Relaxed structures from a DFT study of As on N's site at the threading edge (a-type) dislocation in GaN (P63mc)

They can include metastable forms and reference structures, such as a clean host or a free molecule. Learned potentials proposed many of the starting structures, and made any amorphous part.

The defect in the dipole's cell (AsGa340N339, charge -1, net moment 1 μB), relaxed in r2SCAN:
680
Lattice="27.1075 0 -0.0001 1.6682 27.6389 -0.0003 0 0 10.3674" pbc="T T T"
Ga 19.434 0.146 0.004
Ga 22.786 0.157 0
Ga 16.049 0.318 0.002
Ga 26.211 0.36 0.005
Ga 12.646 0.543 0.002
Ga 2.516 0.553 0.005
Ga 5.909 0.71 0.004
Ga 9.264 0.71 0.003
Ga 17.815 2.934 -0.001
Ga 21.121 2.877 0
Ga 24.439 2.932 0
Ga 0.712 3.096 0.002
Ga 14.459 3.097 -0.001
Ga 4.133 3.299 0.002
Ga 11.05 3.316 -0.001
Ga 7.595 3.476 0.003
Ga 27.394 8.523 0
Ga 3.325 8.729 0
Ga 4.565 17.333 0.001
Ga 7.643 17.404 0
Ga 10.723 17.371 -0.001
Ga 26.998 19.868 0.001
Ga 2.957 20.047 0.004
Ga 6.071 20.149 0.003
Ga 12.319 20.107 -0.001
Ga 9.201 20.169 0.002
Ga 20.566 22.158 0.02
Ga 28.273 22.706 0.001
Ga 4.393 22.847 0.002
Ga 7.615 22.914 0.002
Ga 10.829 22.899 -0.001
Ga 22.77 24.956 0.006
Ga 26.292 25.258 0.01
Ga 15.884 25.418 -0.001
Ga 2.589 25.458 0.005
Ga 5.937 25.6 0.003
Ga 9.243 25.646 0.002
Ga 12.544 25.582 0
N 18.034 8.449 1.946
N 21.157 8.386 1.946
N 24.288 8.412 1.947
N 27.398 8.532 1.947
N 14.947 8.594 1.945
N 3.332 8.747 1.94
N 11.931 8.809 1.935
N 6.159 9.154 1.893
N 9.115 9.196 1.886
N 19.644 11.205 1.934
N 22.703 11.175 1.934
N 16.616 11.35 1.937
N 25.752 11.268 1.938
N 1.652 11.467 1.939
N 13.624 11.553 1.936
N 4.585 11.78 1.925
N 10.69 11.829 1.921
N 7.633 11.926 1.919
N 21.183 13.95 1.915
N 24.203 14.003 1.925
N 18.185 14.103 1.926
N 27.199 14.192 1.934
N 15.204 14.313 1.933
N 3.056 14.465 1.936
N 12.227 14.53 1.932
N 6.097 14.628 1.933
N 9.18 14.647 1.932
N 22.681 16.715 1.898
N 19.732 16.83 1.9
N 25.658 16.892 1.922
N 16.773 17.067 1.922
N 1.515 17.176 1.938
N 4.557 17.346 1.94
N 13.777 17.261 1.934
N 7.641 17.414 1.94
N 10.728 17.384 1.939
N 23.989 19.532 1.896
N 18.515 19.784 1.913
N 26.971 19.873 1.942
N 15.432 19.982 1.939
N 2.948 20.053 1.946
N 12.329 20.113 1.944
N 6.069 20.152 1.948
N 9.203 20.172 1.947
N 25.076 22.499 1.931
N 17.203 22.649 1.928
N 14.023 22.802 1.948
N 19.435 0.133 1.975
N 22.788 0.137 1.972
N 16.035 0.311 1.967
N 26.214 0.327 1.968
N 2.516 0.521 1.967
N 12.64 0.519 1.966
N 5.908 0.691 1.971
N 9.26 0.693 1.971
N 17.814 2.918 1.965
N 21.122 2.863 1.964
N 24.439 2.91 1.965
N 0.714 3.066 1.965
N 14.453 3.078 1.964
N 4.133 3.265 1.97
N 11.047 3.287 1.969
N 7.593 3.468 1.983
N 19.515 5.626 1.957
N 22.761 5.614 1.957
N 16.255 5.717 1.959
N 26.033 5.686 1.96
N 2.256 5.847 1.964
N 12.941 5.888 1.963
N 5.677 6.118 1.976
N 9.527 6.166 1.973
N 20.364 22.426 2.004
N 28.288 22.699 1.951
N 4.397 22.838 1.954
N 7.615 22.907 1.955
N 10.823 22.894 1.953
N 22.767 24.953 1.986
N 19.256 25.184 1.958
N 26.3 25.228 1.973
N 2.595 25.431 1.964
N 15.868 25.403 1.961
N 5.937 25.58 1.963
N 9.24 25.631 1.963
N 12.537 25.567 1.961
Ga 22.476 18.544 2.524
Ga 19.982 18.684 2.532
Ga 19.459 1.991 2.594
Ga 22.782 1.996 2.593
Ga 16.098 2.148 2.594
Ga 26.162 2.159 2.596
Ga 2.462 2.353 2.599
Ga 12.708 2.355 2.597
Ga 5.892 2.543 2.601
Ga 9.292 2.549 2.6
Ga 21.133 4.709 2.592
Ga 17.864 4.763 2.591
Ga 24.409 4.754 2.592
Ga 0.626 4.897 2.595
Ga 14.557 4.913 2.592
Ga 4.02 5.095 2.6
Ga 11.172 5.122 2.597
Ga 7.585 5.327 2.637
Ga 19.576 7.469 2.591
Ga 22.73 7.457 2.591
Ga 25.883 7.525 2.593
Ga 16.44 7.557 2.591
Ga 1.897 7.668 2.596
Ga 13.346 7.71 2.593
Ga 4.929 7.878 2.597
Ga 10.342 7.92 2.593
Ga 21.165 10.224 2.587
Ga 24.253 10.25 2.589
Ga 18.089 10.29 2.588
Ga 15.054 10.438 2.588
Ga 27.316 10.372 2.592
Ga 3.222 10.585 2.591
Ga 12.06 10.648 2.587
Ga 6.143 10.947 2.59
Ga 9.142 10.98 2.587
Ga 19.647 13.037 2.579
Ga 22.705 13.004 2.58
Ga 25.749 13.102 2.585
Ga 16.637 13.193 2.582
Ga 1.65 13.306 2.589
Ga 13.65 13.397 2.585
Ga 4.617 13.592 2.592
Ga 10.677 13.638 2.589
Ga 7.643 13.723 2.591
Ga 21.177 15.766 2.558
Ga 24.208 15.827 2.575
Ga 18.195 15.944 2.569
Ga 27.212 16.025 2.588
Ga 15.221 16.158 2.582
Ga 3.079 16.293 2.592
Ga 6.114 16.445 2.593
Ga 12.223 16.356 2.588
Ga 9.179 16.464 2.591
Ga 25.569 18.703 2.58
Ga 16.91 18.9 2.57
Ga 1.458 19.009 2.591
Ga 13.845 19.094 2.584
Ga 4.532 19.173 2.592
Ga 7.64 19.24 2.592
Ga 10.752 19.212 2.59
Ga 18.669 21.605 2.589
Ga 26.76 21.699 2.595
Ga 15.572 21.816 2.583
Ga 2.825 21.881 2.591
Ga 12.402 21.946 2.588
Ga 6.023 21.982 2.591
Ga 9.217 22.004 2.591
Ga 20.902 24.25 2.598
Ga 24.636 24.272 2.606
Ga 17.494 24.454 2.588
Ga 28.06 24.512 2.594
Ga 14.162 24.631 2.588
Ga 4.301 24.666 2.592
Ga 7.599 24.741 2.592
Ga 10.874 24.729 2.59
Ga 22.776 26.852 2.594
Ga 19.354 27.018 2.591
Ga 26.214 27.056 2.597
Ga 15.958 27.231 2.594
Ga 2.522 27.257 2.596
Ga 5.911 27.419 2.595
Ga 12.585 27.407 2.593
Ga 9.252 27.474 2.594
Ga 7.649 8.441 2.717
Ga 23.827 21.277 2.679
As 21.509 21.384 3.124
N 19.579 7.467 4.539
N 22.73 7.457 4.539
N 25.878 7.524 4.538
N 16.449 7.551 4.537
N 1.883 7.66 4.534
N 13.367 7.696 4.531
N 4.9 7.855 4.525
N 10.381 7.892 4.52
N 7.655 8.151 4.511
N 21.165 10.21 4.529
N 24.258 10.236 4.531
N 18.084 10.272 4.53
N 15.047 10.415 4.53
N 27.327 10.352 4.532
N 3.237 10.563 4.529
N 12.053 10.626 4.526
N 6.161 10.902 4.508
N 9.13 10.938 4.503
N 19.638 13.014 4.517
N 22.709 12.983 4.519
N 25.771 13.073 4.524
N 16.617 13.162 4.522
N 1.677 13.277 4.529
N 13.632 13.37 4.527
N 4.638 13.565 4.523
N 10.662 13.613 4.521
N 7.647 13.699 4.518
N 21.175 15.742 4.493
N 24.241 15.782 4.507
N 18.162 15.899 4.505
N 27.248 15.988 4.525
N 15.199 16.128 4.524
N 3.103 16.268 4.53
N 12.206 16.333 4.527
N 6.124 16.427 4.529
N 9.174 16.447 4.528
N 22.694 18.463 4.463
N 19.751 18.608 4.481
N 25.671 18.663 4.505
N 16.832 18.883 4.509
N 1.498 18.99 4.533
N 13.813 19.077 4.529
N 4.549 19.162 4.536
N 7.643 19.231 4.537
N 10.741 19.201 4.535
N 18.719 21.61 4.531
N 26.783 21.705 4.547
N 15.579 21.816 4.54
N 2.838 21.885 4.547
N 12.402 21.947 4.543
N 6.027 21.986 4.546
N 9.217 22.006 4.545
N 19.458 2.02 4.56
N 22.789 2.026 4.559
N 16.096 2.182 4.557
N 26.166 2.195 4.557
N 2.464 2.389 4.561
N 12.706 2.387 4.56
N 5.894 2.568 4.57
N 9.29 2.571 4.569
N 21.135 4.724 4.551
N 17.866 4.78 4.551
N 24.411 4.774 4.551
N 0.623 4.922 4.552
N 14.562 4.934 4.551
N 4.018 5.124 4.562
N 11.176 5.146 4.561
N 7.59 5.337 4.595
N 23.832 21.256 4.563
N 20.937 24.295 4.559
N 24.633 24.319 4.57
N 17.506 24.485 4.555
N 28.061 24.543 4.559
N 4.303 24.689 4.555
N 10.873 24.744 4.552
N 14.163 24.65 4.552
N 7.6 24.757 4.553
N 22.783 26.892 4.57
N 19.355 27.06 4.56
N 26.219 27.1 4.561
N 2.526 27.295 4.558
N 15.957 27.266 4.558
N 5.914 27.446 4.56
N 12.583 27.433 4.559
N 9.252 27.496 4.56
Ga 19.432 0.16 5.185
Ga 22.793 0.17 5.188
Ga 16.037 0.342 5.19
Ga 26.213 0.361 5.189
Ga 12.643 0.546 5.187
Ga 2.517 0.554 5.188
Ga 5.909 0.711 5.187
Ga 9.263 0.711 5.186
Ga 17.813 2.939 5.183
Ga 21.123 2.881 5.183
Ga 24.442 2.936 5.184
Ga 0.713 3.097 5.185
Ga 14.455 3.105 5.183
Ga 4.133 3.299 5.186
Ga 11.049 3.317 5.183
Ga 7.595 3.476 5.186
Ga 19.516 5.634 5.18
Ga 22.76 5.625 5.181
Ga 16.26 5.725 5.178
Ga 26.029 5.699 5.18
Ga 2.249 5.861 5.177
Ga 12.949 5.898 5.173
Ga 5.679 6.143 5.173
Ga 9.524 6.196 5.169
Ga 18.037 8.442 5.18
Ga 21.157 8.383 5.18
Ga 24.286 8.408 5.181
Ga 27.395 8.521 5.183
Ga 14.953 8.579 5.18
Ga 3.326 8.728 5.184
Ga 11.943 8.787 5.179
Ga 6.195 9.099 5.163
Ga 9.091 9.142 5.159
Ga 19.64 11.195 5.177
Ga 22.704 11.166 5.178
Ga 16.608 11.331 5.177
Ga 25.76 11.252 5.181
Ga 1.664 11.446 5.181
Ga 13.618 11.531 5.177
Ga 4.607 11.752 5.178
Ga 10.675 11.802 5.175
Ga 7.637 11.902 5.175
Ga 21.18 13.945 5.169
Ga 24.215 13.979 5.175
Ga 18.171 14.08 5.17
Ga 27.218 14.167 5.179
Ga 15.192 14.289 5.174
Ga 3.077 14.442 5.181
Ga 12.214 14.508 5.179
Ga 6.108 14.612 5.181
Ga 9.176 14.632 5.18
Ga 22.696 16.686 5.156
Ga 19.715 16.798 5.154
Ga 25.679 16.868 5.175
Ga 16.763 17.048 5.169
Ga 1.532 17.156 5.18
Ga 13.767 17.243 5.178
Ga 4.567 17.333 5.184
Ga 7.644 17.404 5.184
Ga 10.723 17.371 5.182
Ga 24.105 19.536 5.167
Ga 18.409 19.787 5.164
Ga 27.006 19.866 5.173
Ga 2.963 20.048 5.185
Ga 15.399 19.975 5.173
Ga 6.073 20.149 5.185
Ga 12.319 20.107 5.181
Ga 9.202 20.168 5.184
Ga 20.462 22.446 5.186
Ga 25.047 22.486 5.192
Ga 17.244 22.649 5.199
Ga 28.287 22.709 5.184
Ga 4.399 22.848 5.186
Ga 14.038 22.807 5.184
Ga 7.617 22.915 5.186
Ga 10.829 22.9 5.184
Ga 22.777 25.003 5.201
Ga 19.271 25.219 5.216
Ga 26.293 25.26 5.19
Ga 15.879 25.424 5.186
Ga 2.591 25.461 5.188
Ga 5.938 25.601 5.186
Ga 9.243 25.646 5.186
Ga 12.543 25.583 5.184
Ga 21.276 19.382 5.282
N 20.442 22.443 7.044
N 17.815 2.919 7.149
N 21.123 2.865 7.148
N 24.439 2.91 7.149
N 0.714 3.066 7.149
N 14.453 3.079 7.149
N 19.515 5.626 7.141
N 22.761 5.615 7.141
N 16.255 5.717 7.143
N 26.033 5.686 7.144
N 2.256 5.846 7.148
N 12.941 5.888 7.147
N 18.035 8.449 7.129
N 21.157 8.386 7.13
N 24.288 8.411 7.131
N 27.399 8.53 7.131
N 14.946 8.593 7.128
N 3.332 8.746 7.123
N 11.931 8.808 7.119
N 6.159 9.153 7.076
N 9.115 9.196 7.07
N 19.644 11.205 7.118
N 22.703 11.174 7.118
N 16.614 11.347 7.12
N 25.754 11.263 7.122
N 1.653 11.465 7.122
N 13.623 11.551 7.119
N 4.585 11.779 7.109
N 10.69 11.829 7.105
N 7.633 11.925 7.102
N 21.184 13.953 7.101
N 24.211 13.989 7.109
N 18.179 14.095 7.108
N 27.202 14.186 7.118
N 15.201 14.31 7.116
N 3.058 14.463 7.119
N 12.225 14.528 7.116
N 6.098 14.627 7.117
N 9.179 14.646 7.116
N 22.701 16.686 7.079
N 19.718 16.809 7.083
N 25.67 16.885 7.109
N 16.764 17.068 7.11
N 1.523 17.175 7.122
N 4.56 17.346 7.124
N 13.77 17.261 7.119
N 7.641 17.414 7.124
N 10.725 17.384 7.123
N 21.282 19.545 7.112
N 24.114 19.52 7.083
N 18.384 19.808 7.092
N 27.022 19.88 7.119
N 15.38 19.989 7.115
N 2.969 20.058 7.128
N 12.311 20.116 7.126
N 6.074 20.154 7.13
N 9.199 20.173 7.13
N 25.065 22.505 7.137
N 17.246 22.635 7.139
N 28.29 22.704 7.136
N 4.4 22.84 7.138
N 14.033 22.802 7.135
N 7.616 22.908 7.139
N 10.826 22.895 7.137
N 2.596 25.432 7.147
N 15.871 25.401 7.145
N 5.938 25.581 7.147
N 9.24 25.631 7.147
N 12.538 25.567 7.146
N 19.437 0.136 7.155
N 22.788 0.138 7.159
N 16.036 0.315 7.155
N 26.214 0.327 7.152
N 2.517 0.521 7.151
N 12.642 0.519 7.151
N 5.908 0.691 7.155
N 9.261 0.693 7.155
N 4.133 3.265 7.154
N 11.047 3.286 7.153
N 7.593 3.468 7.167
N 5.677 6.118 7.159
N 9.527 6.166 7.157
N 22.786 24.952 7.177
N 19.265 25.194 7.176
N 26.303 25.228 7.154
Ga 21.178 15.771 7.749
Ga 22.671 18.483 7.742
Ga 19.764 18.647 7.723
Ga 18.852 21.615 7.724
Ga 19.46 1.991 7.777
Ga 22.782 1.995 7.778
Ga 16.099 2.149 7.779
Ga 26.162 2.16 7.78
Ga 2.462 2.354 7.782
Ga 12.709 2.354 7.781
Ga 5.893 2.543 7.785
Ga 9.292 2.549 7.784
Ga 21.134 4.709 7.776
Ga 17.865 4.763 7.775
Ga 24.409 4.754 7.776
Ga 0.626 4.897 7.778
Ga 14.557 4.914 7.776
Ga 4.02 5.095 7.784
Ga 11.172 5.121 7.781
Ga 7.585 5.327 7.821
Ga 19.576 7.469 7.775
Ga 22.73 7.457 7.775
Ga 25.883 7.525 7.777
Ga 16.44 7.557 7.775
Ga 1.898 7.667 7.78
Ga 13.346 7.709 7.777
Ga 4.929 7.878 7.781
Ga 10.342 7.919 7.776
Ga 21.165 10.224 7.771
Ga 24.253 10.249 7.774
Ga 18.089 10.289 7.772
Ga 15.053 10.437 7.773
Ga 27.318 10.369 7.777
Ga 3.223 10.583 7.775
Ga 12.06 10.647 7.771
Ga 6.143 10.946 7.774
Ga 9.142 10.979 7.771
Ga 19.647 13.037 7.763
Ga 22.704 13.003 7.765
Ga 25.755 13.093 7.772
Ga 16.633 13.188 7.767
Ga 1.654 13.302 7.773
Ga 13.648 13.395 7.768
Ga 4.618 13.591 7.775
Ga 10.675 13.637 7.773
Ga 7.643 13.722 7.775
Ga 24.225 15.805 7.765
Ga 18.181 15.93 7.759
Ga 27.224 16.016 7.772
Ga 15.214 16.155 7.764
Ga 3.084 16.29 7.775
Ga 6.115 16.444 7.777
Ga 12.219 16.354 7.772
Ga 9.177 16.463 7.775
Ga 25.66 18.694 7.781
Ga 16.839 18.916 7.762
Ga 1.491 19.01 7.775
Ga 13.818 19.096 7.77
Ga 4.543 19.173 7.777
Ga 7.641 19.24 7.776
Ga 10.744 19.212 7.774
Ga 23.872 21.214 7.846
Ga 26.773 21.696 7.781
Ga 15.601 21.814 7.763
Ga 2.829 21.882 7.776
Ga 12.408 21.946 7.77
Ga 6.024 21.983 7.775
Ga 9.218 22.004 7.774
Ga 20.932 24.102 7.784
Ga 24.633 24.284 7.791
Ga 17.511 24.446 7.768
Ga 28.061 24.516 7.778
Ga 14.167 24.63 7.771
Ga 4.302 24.668 7.776
Ga 7.6 24.742 7.776
Ga 10.875 24.73 7.774
Ga 22.769 26.842 7.779
Ga 19.364 27.013 7.785
Ga 26.213 27.056 7.78
Ga 15.963 27.228 7.777
Ga 2.523 27.258 7.78
Ga 5.912 27.419 7.779
Ga 12.587 27.407 7.777
Ga 9.253 27.475 7.778
Ga 7.649 8.44 7.901
N 19.457 2.009 9.744
N 22.785 2.017 9.744
N 16.103 2.166 9.743
N 26.165 2.194 9.741
N 2.464 2.389 9.745
N 12.708 2.384 9.744
N 21.135 4.721 9.735
N 17.867 4.776 9.735
N 24.409 4.771 9.735
N 0.622 4.922 9.736
N 14.565 4.929 9.736
N 4.017 5.124 9.746
N 11.177 5.145 9.744
N 16.449 7.55 9.721
N 19.579 7.466 9.723
N 22.729 7.456 9.723
N 25.877 7.524 9.722
N 1.882 7.661 9.719
N 13.368 7.695 9.715
N 4.899 7.855 9.709
N 10.381 7.891 9.704
N 7.655 8.151 9.695
N 21.165 10.212 9.714
N 24.257 10.238 9.715
N 18.085 10.273 9.714
N 15.048 10.416 9.714
N 27.324 10.355 9.717
N 3.235 10.564 9.714
N 12.053 10.625 9.71
N 6.161 10.902 9.691
N 9.13 10.938 9.687
N 19.639 13.017 9.701
N 22.709 12.987 9.702
N 25.764 13.083 9.711
N 16.621 13.166 9.708
N 1.672 13.281 9.713
N 13.632 13.37 9.711
N 4.637 13.566 9.707
N 10.662 13.613 9.705
N 7.646 13.7 9.702
N 21.175 15.75 9.678
N 24.218 15.807 9.696
N 18.177 15.911 9.695
N 27.235 15.999 9.709
N 15.2 16.127 9.707
N 3.099 16.269 9.714
N 12.207 16.333 9.712
N 6.122 16.427 9.713
N 9.174 16.447 9.712
N 22.643 18.511 9.671
N 19.771 18.624 9.657
N 25.639 18.692 9.709
N 16.831 18.883 9.708
N 1.489 18.992 9.719
N 13.812 19.077 9.717
N 4.545 19.162 9.722
N 7.641 19.232 9.722
N 10.74 19.201 9.72
N 23.714 21.312 9.668
N 18.746 21.607 9.699
N 26.759 21.7 9.732
N 15.58 21.81 9.721
N 2.829 21.884 9.731
N 12.402 21.946 9.726
N 6.024 21.986 9.73
N 9.216 22.006 9.729
N 17.505 24.476 9.737
N 28.058 24.541 9.743
N 14.165 24.649 9.736
N 4.301 24.688 9.739
N 10.874 24.744 9.736
N 7.6 24.757 9.737
N 26.217 27.096 9.745
N 2.524 27.293 9.743
N 15.961 27.259 9.742
N 5.914 27.446 9.744
N 12.584 27.432 9.743
N 9.252 27.496 9.744
N 5.894 2.568 9.754
N 9.291 2.57 9.753
N 7.59 5.337 9.778
N 20.97 24.081 9.78
N 24.634 24.322 9.756
N 22.771 26.862 9.756
N 19.376 27.013 9.753
Ga 21.273 19.796 10.04
Ga 6.195 9.099 10.347
Ga 9.091 9.141 10.342
Ga 22.668 16.732 10.349
Ga 19.737 16.836 10.339
Ga 24.055 19.582 10.349
Ga 18.425 19.784 10.332
Ga 25.009 22.483 10.346
Ga 17.257 22.637 10.335
Ga 19.516 5.632 10.364
Ga 22.759 5.623 10.364
Ga 16.261 5.724 10.361
Ga 26.028 5.699 10.363
Ga 2.248 5.861 10.361
Ga 12.952 5.895 10.357
Ga 5.678 6.143 10.357
Ga 9.525 6.196 10.353
Ga 18.037 8.442 10.363
Ga 21.157 8.383 10.364
Ga 24.286 8.409 10.365
Ga 14.954 8.578 10.364
Ga 11.944 8.786 10.363
Ga 19.641 11.198 10.36
Ga 22.704 11.17 10.361
Ga 16.61 11.333 10.361
Ga 25.757 11.258 10.365
Ga 1.662 11.449 10.366
Ga 13.618 11.53 10.361
Ga 4.607 11.753 10.362
Ga 10.675 11.802 10.359
Ga 7.636 11.902 10.359
Ga 21.18 13.953 10.35
Ga 24.207 13.997 10.36
Ga 18.177 14.09 10.354
Ga 27.212 14.175 10.364
Ga 15.193 14.289 10.358
Ga 3.075 14.443 10.366
Ga 12.214 14.507 10.363
Ga 6.107 14.612 10.365
Ga 9.176 14.631 10.364
Ga 25.663 16.883 10.362
Ga 16.767 17.045 10.35
Ga 1.527 17.156 10.366
Ga 13.769 17.241 10.362
Ga 15.4 19.975 10.362
Ga 14.04 22.805 10.361
Ga 19.298 25.138 10.356
